## α-quartz O2Si, defect pair of interstitial fluorine and nitrogen substituting for oxygen, charge -1, spin 1/2, about C1 symmetry, nucleus: O with 2 Si at 1.60 to 1.63 Å, 2.74 Å from the atom with the most spin
DD-PBE0 on HSE06 geometries results
isotropic ¹⁷O hyperfine coupling a: -0.17 MHz
axial ¹⁷O hyperfine coupling b (A∥ = a + 2b): -1.36 MHz
quadrupole coupling eQVzz/h of ¹⁷O: -5.37 MHz
net spin on the atom (in its Voronoi cell): 0.006 electrons

## GaInO4Zn [No. 10], defect pair of an oxygen self-interstitial and magnesium substituting for zinc, Ga and Zn ordered in rows, charge +1, spin 1/2, about Cs symmetry, nucleus: O with 1 O at 1.33 Å, 1 Mg at 2.12 Å and 1 In at 2.23 Å, part of the defect and with the most spin, mean of 2 alike
r2SCAN on HSE06 geometries results
remark: in a test radical the isotropic part was over 25% off the all-electron value
isotropic ¹⁷O hyperfine coupling a: -59.1 MHz
axial ¹⁷O hyperfine coupling b (A∥ = a + 2b): -77.3 MHz

## HfZrO4 [Pc], vacancy of O next to a vacancy of Zr, polar orthorhombic phase, Hf and Zr in alternate (001) planes, charge -1, spin 1/2, on the O site with 1 Hf and 2 Zr at a mean 2.11 Å, about C1 symmetry, nucleus: O with 2 Zr at 2.07 to 2.15 Å, 1 Hf at 2.19 Å and 1 O at 2.21 Å, 2.21 Å from the atom with the most spin
PBEsol on HSE06 geometries results
remark: this charge is never the stable one
isotropic ¹⁷O hyperfine coupling a: -36.9 MHz
axial ¹⁷O hyperfine coupling b (A∥ = a + 2b): -47.7 MHz
quadrupole coupling eQVzz/h of ¹⁷O: -4.29 MHz
net spin on the atom (in its Voronoi cell): 0.306 electrons

## monoclinic HfO2 [No. 14], nitrogen substituting for oxygen, charge 0, spin 1/2, on the O site with 3 Hf at a mean 2.08 Å, about C1 symmetry, nucleus: O with 3 Hf at 2.03 to 2.15 Å, 2.78 Å from the atom with the most spin
HSE06 results
remark: this charge is never the stable one
isotropic ¹⁷O hyperfine coupling a: -11.7 MHz
axial ¹⁷O hyperfine coupling b (A∥ = a + 2b): -5.46 MHz
quadrupole coupling eQVzz/h of ¹⁷O: 0.94 MHz
field-gradient asymmetry η: 0.76
net spin on the atom (in its Voronoi cell): 0.032 electrons
net s spin on the atom (in its PAW sphere): 0.002 electrons

## HfO4Si [No. 141], missing silicon atom, charge -3, spin 1/2, about Cs symmetry, nucleus: O with 1 Si at 1.62 Å and 2 Hf at 2.26 Å, 2.22 Å from the atom with the most spin
PBEsol on HSE06 geometries results
remark: this charge is never the stable one
isotropic ¹⁷O hyperfine coupling a: -72.4 MHz
axial ¹⁷O hyperfine coupling b (A∥ = a + 2b): -15.9 MHz
quadrupole coupling eQVzz/h of ¹⁷O: -3.96 MHz
net spin on the atom (in its Voronoi cell): 0.101 electrons

## antiferrodistortive O3SrTi, copper substituting for titanium, charge -2, spin 1/2, about C1 symmetry, nucleus: O with 1 Ti at 1.80 Å, 1 Cu at 2.07 Å and 4 Sr at 2.60 to 2.87 Å, 2.07 Å from the atom with the most spin
PBEsol on HSE06 geometries results
remark: some of the distortion may be the host's own
isotropic ¹⁷O hyperfine coupling a: -21.4 MHz
axial ¹⁷O hyperfine coupling b (A∥ = a + 2b): -7.32 MHz
quadrupole coupling eQVzz/h of ¹⁷O: -0.92 MHz
net spin on the atom (in its Voronoi cell): 0.042 electrons

## alpha-quartz GeO2, oxygen divacancy, charge +1, spin 1/2, about C1 symmetry, nucleus: O with 2 Ge at 1.73 to 1.77 Å, 3.55 Å from the atom with the most spin
DD-PBE0 on HSE06 geometries results
remark: this charge is never the stable one
isotropic ¹⁷O hyperfine coupling a: -19.0 MHz
axial ¹⁷O hyperfine coupling b (A∥ = a + 2b): -3.58 MHz
quadrupole coupling eQVzz/h of ¹⁷O: -7.92 MHz
net spin on the atom (in its Voronoi cell): 0.019 electrons

## hexagonal La2O3 [No. 164], missing oxygen atom, charge +1, spin 1/2, on the O site with 6 La at a mean 2.73 Å, about D3d symmetry, nucleus: O with 6 La at 2.69 to 2.76 Å, 5.11 Å from the atom with the most spin, mean of 2 alike
HSE06 results
isotropic ¹⁷O hyperfine coupling a: -0.52 MHz
axial ¹⁷O hyperfine coupling b (A∥ = a + 2b): -0.07 MHz
quadrupole coupling eQVzz/h of ¹⁷O: 0.60 MHz
field-gradient asymmetry η: 0.00
net spin on the atom (in its Voronoi cell): 0.000 electrons

## sapphire (Al2O3), interstitial copper, charge 0, spin 1/2, about C1 symmetry, nucleus: O with 4 Al at 1.85 to 2.02 Å, 1.85 Å from the atom with the most spin
r2SCAN on HSE06 geometries results
remark: this charge is never the stable one; in a test radical the isotropic part was over 25% off the all-electron value
isotropic ¹⁷O hyperfine coupling a: -27.1 MHz
axial ¹⁷O hyperfine coupling b (A∥ = a + 2b): -1.82 MHz

## wurtzite ZnO [P63mc], Co on Zn's site, charge +1, spin 2, about Cs symmetry, nucleus: O with 1 Co at 1.86 Å and 3 Zn at 2.02 to 2.06 Å, 1.86 Å from the atom with the most spin
r2SCAN on HSE06 geometries results
remark: in a test radical the isotropic part was over 25% off the all-electron value
isotropic ¹⁷O hyperfine coupling a: -17.2 MHz
axial ¹⁷O hyperfine coupling b (A∥ = a + 2b): -3.42 MHz

## rutile O2Ti, defect pair of a missing oxygen atom and aluminum substituting for titanium, charge +2, spin 1/2, about C1 symmetry, nucleus: O with 2 Ti at 1.86 to 2.12 Å and 1 Al at 1.89 Å, 2.58 Å from the atom with the most spin
HSE06 results
isotropic ¹⁷O hyperfine coupling a: -8.38 MHz
axial ¹⁷O hyperfine coupling b (A∥ = a + 2b): -5.34 MHz
net spin on the atom (in its Voronoi cell): 0.029 electrons
net s spin on the atom (in its PAW sphere): 0.001 electrons
net p spin on the atom (in its PAW sphere): 0.026 electrons

## 4H-CSi, oxygen substituting for carbon, 4H polytype, charge +1, spin 1/2, on the hexagonal site of C, about Cs symmetry, nucleus: O with 3 Si at 1.83 to 1.85 Å, part of the defect, 2.6 Å from the atom with the most spin
DD-PBE0 on HSE06 geometries results
isotropic ¹⁷O hyperfine coupling a: -199 MHz
axial ¹⁷O hyperfine coupling b (A∥ = a + 2b): -7.97 MHz
quadrupole coupling eQVzz/h of ¹⁷O: 5.93 MHz
net spin on the atom (in its Voronoi cell): 0.104 electrons

## β-Ga2O3 [C2/m], Fe on Ga's site next to interstitial H, charge +1, spin 5/2, on the Ga site with 6 O at a mean 2.00 Å, about Cs symmetry, nucleus: O with 1 H at 1.05 Å, 2 Ga at 1.93 Å and 1 Fe at 2.16 Å, 2.16 Å from the atom with the most spin
PBEsol on HSE06 geometries results
isotropic ¹⁷O hyperfine coupling a: -11.2 MHz
axial ¹⁷O hyperfine coupling b (A∥ = a + 2b): -2.19 MHz
quadrupole coupling eQVzz/h of ¹⁷O: 1.89 MHz
net spin on the atom (in its Voronoi cell): 0.060 electrons

## periclase (MgO), nitrogen substituting for oxygen, charge 0, spin 1/2, about D3d symmetry, nucleus: O with 6 Mg at 2.10 to 2.12 Å, 2.96 Å from the atom with the most spin, mean of 6 alike
DD-PBE0 on HSE06 geometries results
isotropic ¹⁷O hyperfine coupling a: -6.78 MHz
axial ¹⁷O hyperfine coupling b (A∥ = a + 2b): -4.11 MHz
quadrupole coupling eQVzz/h of ¹⁷O: -0.28 MHz
net spin on the atom (in its Voronoi cell): 0.022 electrons

## zircon-type O4SiZr, missing oxygen atom, charge -1, spin 1/2, about Cs symmetry, nucleus: O with 1 Si at 1.61 Å and 2 Zr at 2.21 to 2.26 Å, 2.26 Å from the atom with the most spin
r2SCAN on HSE06 geometries results
remark: in a test radical the isotropic part was over 25% off the all-electron value
isotropic ¹⁷O hyperfine coupling a: 0.92 MHz
axial ¹⁷O hyperfine coupling b (A∥ = a + 2b): -0.81 MHz

## N2OSi2 [No. 36], nitrogen on the oxygen site, charge 0, spin 1/2, about Cs symmetry, nucleus: O with 2 Si at 1.62 Å, 5.19 Å from the atom with the most spin, mean of 2 alike
r2SCAN on HSE06 geometries results
remark: in a test radical the isotropic part was over 25% off the all-electron value
isotropic ¹⁷O hyperfine coupling a: -3.21 MHz
axial ¹⁷O hyperfine coupling b (A∥ = a + 2b): -0.55 MHz